| Formula | Space group | Case | Method | Remark | Result |
|---|---|---|---|---|---|
| PtAl2 | Fm-3m | free-standing 1.08 nm thick (100) film, 7 atomic layers, both faces Al-terminated, 300 K, current along [001] | r²SCAN | not checked against measurements | G_ball/W (ΔE_F = -0.2 eV) 11.0 G₀/nm; G_ball/W (ΔE_F = -0.1 eV) 11.0 G₀/nm; G_ball/W (ΔE_F = +0.1 eV) 9.22 G₀/nm; G_ball/W (ΔE_F = +0.2 eV) 10.0 G₀/nm |
| silicon carbodiimide nitride | Aea2 | Sb(C) | r2SCAN with HSE06 band edges | this method missed its lab check | highest stable charge state 1 e |
| OH-terminated α-cristobalite SiO2(101) with 4.9 single Si-OH groups per nm² | - | band of the Si-O stretch of OH bonded to Si (mixed with the motion of the slab's own bonds; bend of OH bonded to Si; 2 modes per cell) at the reacting site before the step O-SiMe3* + MgCp2 → O-Mg(C5H5)* + Si(C5H5)Me3 (earlier: SiMe3(NMe2) binds at O-H and loses NMe2 as HNMe2), cell covering 1.6 square nanometres | rev-vdW-DF2 | such values missed their lab check in r2SCAN+rVV10 | mean harmonic wavenumber weighted by IR intensity 948 1/cm |
| a shorted capacitor of polar (Pca21) HfO2 (001) between NiO2-ended LaNiO3(001) electrodes | - | 8 cation planes thick, cubic perovskite LaNiO3 strained to fit the film, abrupt single-domain model, polarization counted from cubic fluorite | r2SCAN+rVV10 | not checked against measurements; the electrode is strained by up to 6.6%; an electrode reconstructed; sensitive to spin; a band edge is near the Fermi level in r2SCAN+rVV10, so carriers may spill into the film | normal component of the electric field within the film (negative if directed against the polarisation) -1.0 MV/cm |
| the aqueous cleavage of the Si-Si bond of SiF2-Si on an edge of a ten-atom cage cut from silicon and capped with H, as on a (100) face (a cluster model of silicon) by acid hydrolysis with H3O⁺ | - | 3 further explicit waters, etchant at 1 mol/L, associative path | ωB97M-V/C-PCM//B3LYP-D4 | this method missed its lab check; rough, as its top isn't a saddle; probably too high, as the hydronium must stay beside the bond | Gibbs free energy barrier at 25 °C (largest rise from the reactants or any preceding minimum) 164.9 kJ/mol; lg(k/s⁻¹) per bond from Eyring theory at 25 °C and c(etchant) = 1 mol/L -16.1 |
| attack of aqueous F⁻, accompanied by NH4⁺, on SiGe (modeled by the Si(GeH3)3-GeH3 cluster) with rupture of the Si–Ge bond | - | 3 additional explicit water molecules, 1 M preassociated etchant, associative pathway | r2SCAN-D4/SMD//B3LYP-D4 | this method missed its lab check | ΔG of the reactant complex vs. separated reactants (25 °C) 27.6 kJ/mol; ΔG_TS1 relative to the sum of the isolated reactants (Si–F bond making, T = 25 °C) 82.9 kJ/mol; ΔG for forming the first intermediate, an adduct, from the separate reactants at 25 °C 67.8 kJ/mol; relative free energy of TS2 at 25 °C (Si-Ge cleavage, separated reactants taken as zero) 101.0 kJ/mol; G(INT2) − G(separated reactants) at 25 °C (bond broken, new group on the center) 94.6 kJ/mol; TS3 Gibbs energy vs. free reactants (2 H transfers, 25 °C) 115.2 kJ/mol |
| interstitial O near the interface of SiO2 on the polar faces of 4H-SiC | - | 2.2 Å into the 4H-SiC from interface 2, the C face, (000-1), of 4H-SiC against SiO2, bonded to 3 Si at charge +2, bonded to 1 C + 2 Si at charge -2 | TASK | one site in one model; involves a charge that breaks a bond of the interface's own; the same calculation in HSE06 missed its lab check | defect level (0/-2) above E_V of 4H-SiC 2.56 eV |
| gas-phase protolysis Si(CH3)4 + CH3C(O)OH → Si(CH3)3(OC(CH3)(O)) + CH4 | - | - | PBE0-D3(BJ)//ωB97X-D3(BJ) | - | ΔH_r(T = 298 K) -100.6 kJ/mol |
| rutile TiO2 | P42/mnm | Ru on Ti's site, net spin 2 μB at charge +2 and 3 μB at charge +1 | HISS | a lower electronic state was found; depends on the cell's size; the host also self-traps holes; such values missed their lab check | E_abs for hole photoemission to the valence band from q = +2 (vertical) 1.62 eV |
| O-site-doped In2O3 (Ia-3) with [Se]/([Se] + [O]) = 2.08% (9.5×10²⁰ cm⁻³) | - | periodic dopants in the neutral charge state, lattice vectors of the r2SCAN-relaxed undoped host, spin-orbit effects omitted | TASK on r2SCAN geometries | not checked against measurements | theoretical band centre of the second-lowest impurity band in the band gap above the VBM 0.50 eV; theoretical bottom of the second-lowest impurity band in the gap above the valence band edge 0.46 eV; theoretical top of the second-lowest impurity band in the gap above the valence band edge 0.54 eV; occupation of the second in-gap impurity band counted up from the lowest 100 %; localisation on Se of the next-to-lowest impurity band in the gap 26 %; weight on atoms neighboring Se of the second-lowest impurity band in the band gap 9 % |
| 4H-silicon carbide | - | Au(Si), 4H polytype, charge -1, spin 1, on the hexagonal site of Si, about Cs symmetry, nucleus: Si with 4 C at 1.82 to 1.89 Å, 3.16 Å from the atom with the most spin | HSE06 | the ground state is unsure; the isotropic part lacks core polarization | weakest principal silicon-29 hyperfine coupling 7.26 MHz; ²⁹Si A-tensor principal component of second-largest magnitude 7.63 MHz; ²⁹Si HF tensor principal value A_ii (largest in magnitude) 8.12 MHz |
| HfO2 | Pca21 | Sc on Hf's site next to interstitial H, charge -1, spin 1/2, about C1 symmetry, nucleus: Hf with 7 O at 2.03 to 2.27 Å, 4.71 Å from the atom with the most spin | r2SCAN on HSE06 geometries | this charge is never the stable one; the electron may be partly the host's own | spin density integrated over the atom's Voronoi cell 0.007 electrons |
| H-passivated Ge(001)-(2×1) | - | reaction Cl(g) + H* → HCl(g) (abstraction by a radical) at a surface Sn atom next to Ge, cell cross-section 2.56 nm² parallel to the surface | HSE06-D3(BJ)//r2SCAN+rVV10 with a ωB97M-V cluster correction | not checked against measurements | overall reaction energy, from separated reactants to separated products -1.69 eV; reaction energy from separated reactants to adsorbed products, before desorption -1.87 eV; product desorption energy 0.19 eV |
| bare InP(110) | - | etch step CHF3(g) → CHF2 (on 1 P) + F (on 1 In) (CHF3 breaking its C-F bond), 1.47 nm² cell | RPBE//r2SCAN+rVV10 | not checked against measurements | adsorption energy of the unreacted molecule (negative = exothermic) 0.07 eV; reaction energy from the separated reactants to the product -0.25 eV |
| Mo(110)/a-Al2O3/Mo(110) MIM structure with 6.2 added oxygen atoms per nm² | - | H on O's site (1.0 Å outside the electrode's outer plane; nearest its centre are H at 0.0 Å, Mo at 1.9 Å and Mo at 2.0 Å) in a stack | PBEsol on r2SCAN geometries | atoms' shifts narrowly missed their lab check; one small model of the interface; the stack has a lower, rebuilt form | initial-state Mo 3d BE with the defect minus that without it, for one atom 1.9 Å from the defect center -0.12 eV; initial-state Mo 3d BE with the defect minus that without it, for one atom 2.0 Å from the defect center -0.13 eV; initial-state Mo 3d BE with the defect minus that without it, for one atom 2.1 Å from the defect center -0.24 eV; initial-state Al 2p BE with the defect minus that without it, for one atom 2.6 Å from the defect center 0.05 eV; initial-state O 1s BE with the defect minus that without it, for one atom 2.6 Å from the defect center -0.16 eV; defect-induced chemical shift of the oxygen 1s binding energy (initial state, one atom, lower-valued of 2 environments at 2.8 Å from the defect centre) 0.01 eV |
| A-type lanthanum(III) oxide | - | Si(La)–Y(La) center, charge +1, C1 but nearly Cs symmetry, local vibrational mode: the 2nd highest of 4 | r²SCAN | its lab check passed, but had no case like this | harmonic frequency ω 839 1/cm; wavenumber ν̃ in the harmonic approximation (Si-30 replacing Si-28 on the defect's Si site) 826 1/cm |
| Ge(100)-(2×1):H (one H per dimer atom) with 1.6 O per nm² adsorbed | - | simulation cell with a 1.28 nm² cross-section parallel to the surface | r2SCAN+rVV10 | a rebuilt layer, which a real surface needn't reach; this method missed its lab check on level shifts | E_v of the slab's upper half relative to E_vac -4.94 eV; vacuum-referenced CBM projected on the upper half of the slab -3.44 eV |
| vacancy on a Se site near the interface of amorphous Al2O3 on monolayer WSe2 | - | 1.6 Å into the monolayer WSe2 from interface 1, at a site bonded to 3 W, Fermi level at the VBM of monolayer WSe2, against trigonal Se | HISS | one site in one model; not checked against measurements | formation energy for a defect charge of -1 4.42 eV |
| AlH2(CH3)* → AlH(CH3)* + H*, Al/Cu-terminated η2-CuAl(001), axes b < c < a | - | - | harmonic transition-state theory on optB88-vdW//rev-vdW-DF2 | the same calculation in rev-vdW-DF2 missed its lab check on barriers | lg(k_fwd/s⁻¹) at 200 °C 7.0; lg(k_fwd/s⁻¹) at 300 °C 8.2; lg(k_fwd/s⁻¹) at 400 °C 9.0; log10 of the reverse reaction rate per site in s⁻¹ at unit coverages and 300 °C 8.4; log10 of the reactive sticking coefficient at 300 °C 0.0 |
| heavily Cd-doped 4H-SiC (P6_3mc) with 6.25% substitution on the C sublattice (3.0×10²¹ cm⁻³) | - | dopants: neutral and periodic, site: hexagonal, neighbors: 4 Si, lattice: undoped r2SCAN, site symmetry: 3m, SOC: off | HSE06 on r2SCAN geometries | not checked against measurements; the structure may be peculiar to so small a cell; another form is close in energy, and other methods may prefer it | doping-induced shift of the lowest sublevel of the split valence band edge -0.274 eV; spectral weight of the lowest sublevel of the split valence band edge 72 %; doping-induced shift of the second-lowest sublevel of the split valence band edge 4.686 eV; spectral weight in the next-to-lowest level arising from valence band edge splitting 7 % |
| β-Si3N4(0001) covered with NH2 (6.0 nm⁻²) and NH (6.0 nm⁻²) | - | band of the rock of CH2 bonded to C and Si (mixed with the rock of CH3 bonded to C; one mode per cell) at the reacting site after the step N-H* + Si(nPr)Cl3 → N-Si(nPr)Cl2* + HCl, cell covering 1.5 square nanometres | PBEsol | not checked against measurements; the product may have lower forms | IR intensity per cell with the field normal to the surface 1.1 km/mol |
| ordered In0.25Al0.75As | P-43m | Co(i), ordered alloy, under the most favorable growth conditions for the defect, Δμ_Co = -0.17 eV relative to the elemental phase | r2SCAN with HSE06 band edges | a lower state may be missing; the defect may not keep this charge in a larger cell; an unsure finite-size correction; not checked against measurements | formation energy (charge +3, Fermi level at VBM) 1.39 eV |
| conversion of Mo(C6H6)2(g) + 2 SiH4(g) into MoSi2(s) + C6H6(g) + 3 C2H2(g) + 4 H2(g) | - | - | rev-vdW-DF2 | this method missed its lab check, putting depositions too far uphill | ΔE_rxn (electronic) 3.87 eV; Δ_rG at 200 °C, p_i = 1 bar for every gas 0.09 eV; Δ_rG at 300 °C, p_i = 1 bar for every gas -0.62 eV; Δ_rG at 400 °C, p_i = 1 bar for every gas -1.34 eV |
| InAs (space group F-43m) doped with 5.6×10²⁰ cm⁻³ Sc occupying 3.12% of the In sublattice | - | periodic impurity array (q = 0), undoped r2SCAN+rVV10 latt. params., w/o SOC | r²SCAN | not checked against measurements | doped-to-undoped conduction band velocity ratio at the filling level for one electron per dopant, corrected for supercell band folding 0.89; Bloch spectral weight of the unfolded CB where E_F would lie if each dopant donated one electron 86 %; Sc contribution to the conduction band at the energy reached by filling it with one electron per dopant 4.2 %; percentage contribution of the replaced atom to the undoped conduction band, at the level it would fill to if each dopant gave one electron 2.0 % |